DFT results

Hg3Te2O4F4 (P-1); HSE06 hybrid DFT (remark: without LO-TO splitting); highest zone-center phonon 808 cm⁻¹
SrBe3O4 (R3); r2SCAN meta-GGA (remark: without LO-TO splitting); highest zone-center phonon 1023 cm⁻¹
Cs2BiReO6 (C2/c); r2SCAN meta-GGA (remark: without LO-TO splitting); highest zone-center phonon 993 cm⁻¹
AgGaGeSe4 (I-4); r2SCAN meta-GGA (remark: without LO-TO splitting); highest zone-center phonon 274 cm⁻¹
Ba2NiZrO6 (Fm-3m); r2SCAN meta-GGA (remark: without LO-TO splitting); highest zone-center phonon 712 cm⁻¹
Hf3Cl10 (P-1); DFT (PBEsol) (remark: without LO-TO splitting); highest zone-center phonon 351 cm⁻¹
CsPtTlP2 (Cmcm); r2SCAN+rVV10 (remark: without LO-TO splitting); highest zone-center phonon 503 cm⁻¹
LiSbS2 (C2/c); r2SCAN meta-GGA (remark: without LO-TO splitting); highest zone-center phonon 299 cm⁻¹